Calculated properties

With rVV10, we obtain for GeBi4Te7 [P-3m1] a unit-cell parameter a of 4.461 angstrom and a c-axis lattice parameter of 24.14 angstrom. Measurements on it find a = 4.352, c = 23.925 Å (hexagonal). With SevenNet-0 (machine-learned potential), we obtain for Ta2VMn2Co [Cmcm] a B0 of 192 GPa. Calculations on a neutral carbon vacancy (V_C) in Mn2CrC [Cmcm] (supercell of 24 atoms) with GGA-PBEsol yield an electronic density of states near the Fermi level (within about 0.4 eV) of 0.991 states/eV per atom. Calculations on a neutral Cr vacancy in CrAl [P4/nmm] (32-atom cell) with PBEsol+DMFT yield a largest lasting magnetic moment of any d shell in the paramagnetic regime of 0.476 μ_B and a max. instantaneous d moment of 2.105 μ_B. Calculations on a neutral iron vacancy (V_Fe) in ordered ReO3-type ZrFeF6 (relative to the pure elements, supercell of 32 atoms) with GGA-PBEsol yield a formation energy of 1.64 eV. With PET-OMat-S (machine-learned potential), we obtain for Nb2HfSi2 [P4/mbm] a B0 of 173 GPa. Calculations on Ni2PdCo [R3m] with GGA-PBEsol yield a calculated Eg of 0.00 eV. With r²SCAN, we obtain for the (110) face of VW2Ta2C5 [I4/mmm] (thickness t = 4.4 Å) a work function of 3.67 eV. Calculations on Pt2VS3Se3 [Cm] with r²SCAN+D3(BJ) yield a unit-cell parameter a of 12.92 angstrom, a unit-cell parameter b of 3.567 angstrom, a c-axis lattice parameter of 7.959 angstrom, a crystal density of 7.224 g/cm^3, an average nearest-neighbour interatomic distance of 2.387 angstrom and an angle β between the conventional lattice vectors a and c of 103.9 °. Calculations on Ga4Pd2RhBa [R-3m] with r²SCAN yield a formation energy from the elements of -0.64 eV atom⁻¹. With BLYP, we obtain for Cu5YLa4 [P4/mmm] (remark: doubtful: it includes the strain energy of another functional's geometry) a formation energy from the elements of -0.17 eV atom⁻¹. Calculations on the (110) face of Se [Cmcm] (thickness t = 8.7 Å) with r²SCAN (remark: doubtful: it includes the strain energy of another functional's geometry) yield a surface energy of 0.17 J m-2. Experimentally, Se (P3121) has a mean surface energy of 0.291 J/m² (sessile drop).